Simulation summary

Calculations on Pd1 Si1 Ti1 in F$\bar{4}$3m, #216 with r2SCAN yield an enthalpy of formation of -0.7 eV atom⁻¹.
With PBEsol, we obtain for Al5 Cu1 Ta2 in P4/mmm, #123 an enthalpy of formation of -0.2 eV atom⁻¹.
Calculations on rock salt LaTe with r2SCAN yield an enthalpy of formation of -1.8 eV atom⁻¹. As measured, it has a formation enthalpy of -279.2 kJ/mol (298 K, Knudsen effusion mass spectrometry).
Calculations on Cu1 S2 in Pa$\bar{3}$, #205 with PBE yield an enthalpy of formation of -0.1 eV atom⁻¹.